With optB88-vdW//rev-vdW-DF2, we obtain for the reaction Ni(tmeda)Cl2* → NiCl2* + tmeda* on Ni/Si-terminated NiSi(111) (tmeda: tetramethylethylenediamine) (remark: this method puts whole depositions too far uphill) a reaction energy (each species adsorbed separately) of -1.35 eV.
With rev-vdW-DF2, we obtain for the reaction HBr* → Br* + H* on Si-terminated C54-TiSi2(111) precovered with 18.4 Si per nm² (supercell area of 1.36 nm²) (remark: not checked against measurements; the surface itself rearranges; the layer rearranges into a lower form than its reference; an adsorbed state may be short-lived; the layer is metastable) a reaction energy (each species adsorbed separately) of -1.89 eV.
Calculations on the dissociation of adsorbed HCl into adsorbed Cl and H on the Si-terminated (112) surface of tetragonal MoSi2 at an initial fluorine coverage of 9.7 atoms/nm² (supercell area of 1.24 nm²) with rev-vdW-DF2 (remark: not checked against measurements; the surface itself rearranges; the layer rearranges into a higher form than its reference, and a lower one may exist; may include a further rebuilding of the surface) yield a reaction energy (each species adsorbed separately) of -0.54 eV.
Calculations on the reaction Ru(tmm)(CO)3 → Ru(tmm)(CO)2* + CO (Ru(tmm)(CO)3 = tricarbonyl(trimethylenemethane)ruthenium) at a full inhibitor layer of butanoic acid (bound by nPrCOOH + OH* → C4H7O2* + H2O; 3.4 per nm²), less one molecule per cell, on a-SiO2 (4.1 OH/nm²) (surface cell area 1.45 nm²) with HSE06-D3(BJ)//r2SCAN+rVV10 (remark: not checked against measurements; one patch of a glass that a learned potential made; the slab has a lower form) yield a reaction energy (from the separated reactants to the adsorbed products) of 0.80 eV and a reaction energy (from the separated reactants to the separated products) of 0.94 eV.
With optB88-vdW//rev-vdW-DF2, we obtain for NH3* → NH2* + H* on Ir(111) (remark: not checked against measurements) a reaction energy (each species adsorbed separately) of 0.33 eV.
With PBE0-D3(BJ) on r2SCAN+rVV10 geometries, we obtain for the reaction Si-CH3 + HCl → Si-Cl + CH4 of one molecule with one Si-CH3 bond in hydrogenated a-SiC containing 42 atom % H (Si40C44H60 supercell) (site-averaged over 3 representative bonds) (remark: the same calculation in r2SCAN+rVV10 missed its lab check on reaction energies; the glass is a bond-switching model) a reaction energy (from the free gas and the empty glass, with the by-product removed to the gas, negative if favourable) of -1.25 eV.
Calculations on the surface reaction Mo(NH)Cl3(ads) → Mo(NH)Cl2(ads) + Cl(ads) on the Mo/N-terminated (001) plane of β-Mo2N with r2SCAN+rVV10//rev-vdW-DF2 (remark: this method puts whole depositions too far uphill; the program warned about an electronic state) yield a reaction energy (each species adsorbed separately) of 0.14 eV.
Calculations on BH3* → BH2* + H* on Ru(0001) with optB88-vdW//rev-vdW-DF2 (remark: not checked against measurements) yield a reaction energy (each species adsorbed separately) of 0.11 eV.
Calculations on the reaction cyclo[CH2CH2CH2CHCH]* → cyclo[CH2CH2CHCHCH]* + H* on Mo(111) with rev-vdW-DF2 (remark: not checked against measurements) yield a reaction energy (each species adsorbed separately) of -0.25 eV.
Calculations on the reaction O-H* + WF6 → O-WF5* + HF (first ligand exchange) on hydroxylated m-HfO2(-111) (2.3 terminal OH nm⁻², 2.3 bridging OH nm⁻²) (1.31 nm² supercell) with rev-vdW-DF2//r2SCAN+rVV10 (remark: not checked against measurements) yield a reaction energy (from the separated reactants to the separated products, at the best site found) of -1.80 eV.
With r2SCAN+rVV10//rev-vdW-DF2, we obtain for the elementary step N2H4* → NH2NH* + H* on Cl-covered Rh(111) with 6.0 preadsorbed Cl atoms per nm² (supercell area of 1.01 nm²) (remark: not checked against measurements; the slab's lower magnetic state isn't used) a reaction energy (each species adsorbed separately) of 0.26 eV.
Calculations on the surface reaction CH2CHCH2(ads) + O(ads) → CH2CHCH(ads) + OH(ads) on Co(0001) with r2SCAN+rVV10//rev-vdW-DF2 (remark: not checked against measurements) yield a reaction energy (each species adsorbed separately) of 0.22 eV.
Calculations on the reaction Ni(CH2CHCH2)(Cp)* + O* → Ni(cyclo[CCHCHCHCH])(CH2CHCH2)* + OH* on Ni(111) with optB88-vdW//rev-vdW-DF2 (remark: this method puts whole depositions too far uphill) yield a reaction energy (each species adsorbed separately) of -1.52 eV.
Calculations on the dissociation of adsorbed IrCl(CO) into adsorbed Ir(CO) and Cl on the Al/Ir-terminated IrAl(110) surface with RPBE//rev-vdW-DF2 (remark: this method puts whole depositions too far uphill) yield a reaction energy (each species adsorbed separately) of 0.34 eV.
Calculations on the reaction O-H* + MoCl5 → O-MoCl4* + HCl at a full inhibitor layer of butylsilane (bound by SiH3(nBu) + H* → SiC4H11* + H2; 2.7 per nm²) on a-Al2O3 (7.2 OH/nm²) (surface cell area 1.11 nm²) with rev-vdW-DF2//r2SCAN+rVV10 (remark: not checked against measurements; one patch of a glass that a learned potential made; the separated products may be too high; the slab has a lower form) yield a reaction energy (from the separated reactants to the separated products) of -0.20 eV.
Calculations on the surface reaction Al(CH3)F_ads → AlF_ads + CH3_ads on Al3Ti(110), Al termination with optB88-vdW//rev-vdW-DF2 (remark: this method puts whole depositions too far uphill) yield a reaction energy (each species adsorbed separately) of 0.65 eV.